{"compound": "the gas-phase ligand exchange InHF2 + BH3 → InH2F + BH2F", "method": "CCSD(T)//ωB97X-D3(BJ)", "remark": "not checked against measurements", "H(products) − H(reactants) at 298 K [kJ/mol]": -91.0}
{"compound": "α-SnO", "space_group": "P4/nmm", "system": "In on Sn's site next to N on O's site, charge -1, Cs symmetry", "method": "RPBE at r2SCAN's lattice", "average N–Sn bond length over 3 bonds to the defect N [Å]": 2.163}
{"compound": "wurtzite AlN", "system": "Ti at the Al position complexed with interstitial H, charge -2, spin 1, about Cs symmetry, nucleus: Ti with 1 H at 1.76 Å and 4 N at 2.11 to 2.19 Å, part of the defect and with the most spin", "method": "hybrid DFT (HSE06)", "remark": "transition-metal guests' couplings missed their lab check; much of the isotropic part may be the PAW potential's error; the orbital term is left out, and may be large", "⁴⁷Ti isotropic hyperfine coupling constant [MHz]": 30.8}
{"compound": "CH3CHCH* on Si-terminated CoSi2(111) precovered with 16.1 Si*/nm²", "system": "1.12 nm² surface supercell", "method": "RPBE//rev-vdW-DF2", "remark": "the same calculation in rev-vdW-DF2 missed its lab check on clean surfaces", "formation energy ΔE_f with respect to gaseous CH4 and H2 [eV]": 2.99, "E_ads − E_ads(clean surface), positive if weaker [eV]": -0.22}
{"compound": "amorphous In-Ga-Zn oxide (In:Ga:Zn = 2:1:3)", "system": "O atom (bonded to 2 In and 2 Zn; 2.47 Å from the defect) at interstitial H (charge -1; as H on metal; nearest metals Ga at 1.6 Å, Zn at 1.9 Å, Zn at 3.1 Å, In at 3.2 Å and In at 3.3 Å)", "method": "HSE06 on r2SCAN geometries", "remark": "such values missed their lab check; a learned potential made the glass; usually not the lowest form at this charge; includes a lasting rearrangement of the glass", "NQCC C_Q for ¹⁷O [MHz]": 2.34}
{"compound": "α-GaN", "system": "F at the N position complexed with Mn at the Ga position, charge +1, spin 5/2, about Cs symmetry, nucleus: Mn with 3 N at 2.02 to 2.03 Å and 1 F at 2.29 Å, part of the defect and with the most spin", "method": "r2SCAN on HSE06 geometries", "remark": "not checked against measurements", "⁵⁵Mn quadrupole coupling constant C_Q [MHz]": 110}
{"compound": "Zr", "space_group": "P63/mmc", "system": "cobalt on a zirconium site at an I2-type (0001) stacking fault", "method": "PBEsol on r2SCAN geometries", "remark": "not checked against measurements; a lower structure may be missing", "E_seg at the site nearest the fault plane, negative for binding [eV]": 0.117, "minimum segregation energy among sites near the fault, negative if attractive [eV]": -0.134}
{"compound": "reaction AlCpCl* → Al(Cp)* + Cl* on Al/Rh-terminated RhAl(110)", "method": "harmonic transition-state theory on optB88-vdW//rev-vdW-DF2", "remark": "the same calculation in rev-vdW-DF2 missed its lab check on barriers; an adsorbate's ring lies on the surface, and has nearly left its metal", "log10(k_f/s⁻¹) at 200 °C": 8.9, "log10(k_f/s⁻¹) at 300 °C": 9.8, "log10(k_f/s⁻¹) at 400 °C": 10.5}
{"compound": "hydroxylated monoclinic HfO2(-111), with 2.3 terminal OH and 2.3 bridging OH per nm²", "system": "reaction O-AlMeCl* + H2O → O-AlCl(OH)* + CH4 (co-reactant's ligand exchange; following O-H* + AlMe2Cl → O-AlMeCl* + CH4; the grafted Al is bonded to one O and one OH of the surface), 1.31 nm² cell", "method": "r2SCAN+rVV10", "net Bader charge of the reacting Al atom at the saddle point [e]": 2.55, "net Bader charge of the reacting C atom at the saddle point [e]": -0.67, "net Bader charge of the reacting O atom at the saddle point [e]": -1.31, "net Bader charge of the reacting H atom at the saddle point [e]": 0.47}
{"compound": "amorphous In-Ga mixed oxide with a molar In-to-Ga ratio of 1:2", "system": "In atom (bonded to 5 O at 2.10 to 2.26 Å), non-defective cell, melt-quench realization 6", "method": "DFT (r2SCAN)", "remark": "such values missed their lab check, which had only other elements; a learned potential made the glass; the sign means little, as η is near 1", "¹¹⁵In quadrupole coupling C_Q (eQV_zz/h) [MHz]": -223, "EFG asymmetry parameter η": 0.90}
{"compound": "interstitial-type H defect near the boundary of non-crystalline La2O3 on non-crystalline SiO2", "system": "5.3 Å from interface 2 in a-La2O3, bonded to 1 O for q = +1 and to 3 La for q = -1, E_F at the VBM of a-La2O3, relative to H2 molecules", "method": "hybrid DFT (HSE06)", "remark": "one site in one model; the H stays a proton, with its electrons on the stack's own atoms; not converged with the cell's size; not checked against measurements", "formation energy, charge state 0 [eV]": 0.84}
{"compound": "cubic SrTiO3", "space_group": "Pm-3m", "system": "vanadium at the Ti position", "method": "r2SCAN with HSE06 band edges", "remark": "this method missed its lab check", "highest stable charge state [e]": 1, "lowest charge state that is stable [e]": -2}